DFT results

Cleavage through a sheet of Pb on Ru sites in the (0001) plane of Ru (space group P63/mmc) (3.95 Pb per nm² or 1 per 4 primitive cells of the plane, neutral cell, cut between atomic planes 2.13 Å apart) was studied in r²SCAN (remark: not checked against measurements; r2SCAN probably overstates the clean faces' magnetism), where its change in rigid work of separation per Pb atom relative to the pure crystal equals -2.58 eV, its ideal cleavage strength (rigid separation) equals 29.4 GPa and its relative change in peak traction with respect to the pure crystal equals -25.8 %.